Er<sub>2</sub>O<sub>2</sub>Se (P-3m1) by DFT-r2SCAN -> ΔE<sub>f</sub> -3.48 eV atom⁻¹
LiTaN<sub>2</sub> (I-42d) by DFT-r2SCAN -> ΔE<sub>f</sub> -1.16 eV atom⁻¹
CrMoSe4 (Pm) by r2SCAN+rVV10 -> ΔE<sub>f</sub> -0.62 eV atom⁻¹
Cs<sub>2</sub>Pd<sub>3</sub>HfTe<sub>6</sub> (R-3m) by DFT-HSE06 -> ΔE<sub>f</sub> -0.84 eV atom⁻¹